Calculated properties

compound; symmetry; method; result
ordered Hg₀.₇₅Zn₀.₂₅Te; Amm2; DFT (PBEsol); "lattice constant a 4.525 Å; length of lattice vector b 9.074 Å; length of lattice vector c 12.81 Å; ρ 7.433 g/cc; mean nearest-neighbor separation 2.732 Å"
BeCdSiO₄; I-4; DFT (r2SCAN); "hole eff. mass (directional harmonic avg.) 1.884 m_0; arithmetic mean of the Voigt and Reuss shear moduli 56.47 GPa; Hill Young's modulus EH 146.4 GPa; c11 219.8 GPa; c12 104.6 GPa"